First-principles data

tetragonal Cd2GeSiAs4 in I-4 by r2SCAN+rVV10 → enthalpy of formation -0.16 eV/atom
Fe7Si6 in R-3 by DFT (r2SCAN) → enthalpy of formation -0.26 eV/atom